Computed values

When Cs3Sn2PbI9 (P-3m1) is calculated with BLYP+D3, the harmonic mean of the directional hole effective masses is 0.079 mₑ. We ran r2SCAN+D4 on ordered BiSbS0.5Se2.5 (#6) and found that its harmonic mean of the directional hole effective masses is 0.195 mₑ. We ran r2SCAN+D4 on ordered BiBr0.5I2.5 (#8) (remark: doubtful) and found that its harmonic mean of the directional hole effective masses is 1.188 mₑ. We ran GGA-PBE on ordered Zn0.5Cd0.5Se0.5S0.25Te0.25 (#25) (remark: doubtful) and found that its harmonic mean of the directional hole effective masses is 0.178 mₑ. We ran GGA-PBEsol on Hf2GeN2O3 (#36) (remark: doubtful) and found that its harmonic mean of the directional hole effective masses is 2.203 mₑ. When a 2D sheet of ordered SnS0.5Se1.5 (#8) (N = 3 layers) is calculated with PBE+D3(BJ), the harmonic mean of the directional hole effective masses is 0.364 mₑ. We ran r2SCAN meta-GGA on BaCaZr2O6 (I-42m) (remark: doubtful) and found that its harmonic mean of the directional hole effective masses is 1.375 mₑ. When ordered Cd0.25Mg0.75Se0.25Te0.5S0.25 (#25) is calculated with GLLB-SC (remark: doubtful), the harmonic mean of the directional hole effective masses is 0.674 mₑ. When SnSi3S8 (C2) is calculated with GGA-PBEsol (remark: doubtful), the harmonic mean of the directional hole effective masses is 1.584 mₑ. When ordered Sn0.5Si0.5O2 (#5) is calculated with r2SCAN meta-GGA, the harmonic mean of the directional hole effective masses is 2.137 mₑ. When a sheet of 2H-MoTe2 (P63/mmc) (2 layers) is calculated with GGA-PBEsol (remark: doubtful), the harmonic mean of the directional hole effective masses is 8.450 mₑ. We ran GGA-PBE on ordered TlGaSe0.5Te0.5S (#28) and found that its harmonic mean of the directional hole effective masses is 0.456 mₑ. When a 2D sheet of α-MgCl2 (#166) (1 layer thick) is calculated with GLLB-SC, the harmonic mean of the directional hole effective masses is 1.062 mₑ. When ordered Sn0.75Si0.25O2 (#3) is calculated with r2SCAN meta-GGA (remark: doubtful), the harmonic mean of the directional hole effective masses is 2.263 mₑ. When AlNbO4 (#30) is calculated with DFT-LDA, the harmonic mean of the directional hole effective masses is 1.957 mₑ. We ran GGA-PBE on Cs6OBr3Cl (#167) (remark: doubtful) and found that its harmonic mean of the directional hole effective masses is 7.080 mₑ. We ran GGA-PBE on Mn2ZrSnO6 (#146) (remark: not the ground state; doubtful) and found that its harmonic mean of the directional hole effective masses is 5.573 mₑ. When SnSSe (#31) is calculated with PBE+D3(BJ) (remark: doubtful), the harmonic mean of the directional hole effective masses is 0.597 mₑ. We ran DFT-LDA on a 2D sheet of ordered InSe0.5S0.5 (#156) (N = 2 layers) and found that its harmonic mean of the directional hole effective masses is 2.367 mₑ. When SnGe2N4 (#11) is calculated with GGA-PBE (remark: doubtful), the harmonic mean of the directional hole effective masses is 6.512 mₑ. When a 2D sheet of MoTeSe is calculated with DFT-LDA, the harmonic mean of the directional hole effective masses is 0.645 mₑ. We ran rev-vdW-DF2 on ordered W0.5Mo0.5S0.5Te1.5 (#6) and found that its harmonic mean of the directional hole effective masses is 2.833 mₑ. We ran GGA-PBE on Sr3TiMoO8 (R3m) and found that its harmonic mean of the directional hole effective masses is 1.575 mₑ. We ran GGA-PBEsol on MgZr2O5 (#63) (remark: doubtful) and found that its harmonic mean of the directional hole effective masses is 1.150 mₑ.